Sr2YMoO6 (space group C2/m)
functional: r2SCAN+U shifted to the HSE06 gap
589 nm refractive index along an indicatrix axis inclined at 23° to b: 2.19
589 nm refractive index along an indicatrix axis inclined at 35° to a: 2.20
refractive index n for 589 nm light polarised at 62° to the c axis: 2.27

Na2InCrS4 (space group P2/m)
functional: r2SCAN shifted to the HSE06 gap
n(589 nm, E ⊥ ab): 2.44
refractive index n_a at 589 nm: 2.67
refractive index along the b axis at 589 nm: 2.70

CsCr5S8 (space group C2/m)
functional: r2SCAN shifted to the HSE06 gap
589 nm refractive index along an indicatrix axis inclined at 22° to a: 3.28
refractive index n for 589 nm light polarised at 37° to the c axis: 3.32
refractive index along the b axis at 589 nm: 3.43

Cs2AuBr4 (space group P4/mmm)
functional: r2SCAN+rVV10 shifted to the HSE06 gap
refractive index for 589 nm light polarised normal to the c axis: 1.58
real part of the refractive index for E ∥ c at 589 nm: 1.67

Li3AlSiO5 (space group Pna21)
functional: r2SCAN shifted to the HSE06 gap
refractive index n_a at 589 nm: 1.60
refractive index along the b axis at 589 nm: 1.59
real part of the refractive index for E ∥ c at 589 nm: 1.60

Tl3Ca2UTe6 (space group C2/m)
functional: r2SCAN+rVV10 shifted to the HSE06 gap
589 nm refractive index along an indicatrix axis inclined at 33° to a: 2.79
589 nm refractive index along an indicatrix axis inclined at 32° to b: 2.87
589 nm index of refraction with vibration direction nearly normal to (001): 3.32

KBiGeS3 (space group P2_1/m)
functional: r2SCAN+rVV10 shifted to the HSE06 gap
589 nm refractive index along an indicatrix axis inclined at 33° to a: 2.73
refractive index n for 589 nm light polarised at 50° to the c axis: 2.97
refractive index along the b axis at 589 nm: 4.07

C12H18CdN2O6 (space group C2/c)
functional: r2SCAN+rVV10 shifted to the HSE06 gap
589 nm refractive index along an indicatrix axis inclined at 7° to a: 1.59
refractive index along the b axis at 589 nm: 1.72
589 nm index of refraction with vibration direction nearly normal to (001): 1.85

KNaAuP (space group P2_1/m)
functional: r2SCAN+rVV10 shifted to the HSE06 gap
refractive index along the b axis at 589 nm: 3.38
refractive index n for 589 nm light polarised at 30° to the c axis: 2.59
589 nm refractive index along an indicatrix axis inclined at 45° to a: 3.57

GeOSe (space group C2)
functional: r2SCAN+rVV10 shifted to the HSE06 gap
refractive index along the b axis at 589 nm: 1.93
589 nm refractive index along an indicatrix axis inclined at 10° to a: 2.30
refractive index n for 589 nm light polarised at 18° to the c axis: 2.49

Ba3Bi2O (space group Pbam)
functional: r2SCAN+rVV10 shifted to the HSE06 gap
refractive index n_a at 589 nm: 3.36
refractive index along the b axis at 589 nm: 3.47
real part of the refractive index for E ∥ c at 589 nm: 3.22

SrNiF5 (space group P2_1/c)
functional: r2SCAN+U shifted to the HSE06 gap
refractive index n for 589 nm light polarised at 5° to the c axis: 1.57
refractive index (589 nm, nearly ⊥ bc plane): 1.69
refractive index along the b axis at 589 nm: 1.69

C17H13NO (space group P-1)
functional: r2SCAN+rVV10 shifted to the HSE06 gap
589 nm refractive index along an indicatrix axis inclined at 16° to a: 1.61
589 nm refractive index along an indicatrix axis inclined at 14° to b: 2.13
refractive index n for 589 nm light polarised at 21° to the c axis: 2.33

CsMnP (space group P4/nmm)
functional: r2SCAN+rVV10 shifted to the HSE06 gap
refractive index for 589 nm light polarised normal to the c axis: 3.38
real part of the refractive index for E ∥ c at 589 nm: 3.11

Ba2InTe4 (space group P-1)
functional: r2SCAN+rVV10 shifted to the HSE06 gap
589 nm refractive index along an indicatrix axis inclined at 45° to b: 2.88
589 nm refractive index along an indicatrix axis inclined at 35° to a: 2.94
refractive index n for 589 nm light polarised at 20° to the c axis: 3.01

C18H16 (space group C2/c)
functional: r2SCAN+rVV10 shifted to the HSE06 gap
589 nm refractive index along an indicatrix axis inclined at 38° to a: 1.88
refractive index along the b axis at 589 nm: 2.14
refractive index n for 589 nm light polarised at 34° to the c axis: 2.21